Calculated properties

1. lithium calcium germanide (Li2CaGe) [Fm-3m]: r²SCAN formation energy from the elements -0.5 eV atom⁻¹
2. Nb2Sn2Te5SSe2 [Cm]: r2SCAN+rVV10 formation energy from the elements -0.4 eV atom⁻¹
3. Sc2ZrNiCu2Al3 [Amm2]: PET-OMat-S (machine-learned potential) formation energy from the elements -0.5 eV atom⁻¹
4. lithium zinc orthogermanate [Pmn21]: r²SCAN formation energy from the elements -2.0 eV atom⁻¹
5. copper hafnium zirconium arsenide (Cu6HfZr2As6) [P-31m]: PET-OMAD-S (machine-learned potential) formation energy from the elements -0.5 eV atom⁻¹
6. BaCuSi [P213]: HSE06 (remark: doubtful: it includes the strain energy of another functional's geometry) formation energy from the elements -0.3 eV atom⁻¹
7. Ni-In-Bi compound Ni4In3Bi3 [Pm]: HSE06 formation energy from the elements 0.0 eV atom⁻¹
8. Cs2GeBr6 [Fm-3m]: r²SCAN formation energy from the elements -1.4 eV atom⁻¹
9. manganese palladium telluride (MnPdTe4) [C2/m]: r²SCAN (remark: doubtful) formation energy from the elements -0.4 eV atom⁻¹
10. HfTiS2Se2 [Pm]: r2SCAN+D3(BJ) formation energy from the elements -1.6 eV atom⁻¹
11. Ca-Zn compound Ca3Zn [Pnma]: r2SCAN+rVV10 formation energy from the elements -0.1 eV atom⁻¹
12. Mn-Ru-Ir compound MnRu4Ir [Pm]: r²SCAN (remark: doubtful: it includes the strain energy of another functional's geometry) formation energy from the elements 0.0 eV atom⁻¹
13. Fr8Hg2As3P [Pm]: r²SCAN formation energy from the elements -0.5 eV atom⁻¹
14. yttrium scandium oxide (YSc3O6) [Pmn21]: r²SCAN formation energy from the elements -3.7 eV atom⁻¹
15. zirconium nickel silicide (ZrNi2Si) [P63/mmc]: MACE-MPA-0 (machine-learned potential) formation energy from the elements -0.8 eV atom⁻¹
16. titanium tantalum aluminum carbide (Ti2Ta2AlC3) [P3m1]: r2SCAN+SOC formation energy from the elements -0.8 eV atom⁻¹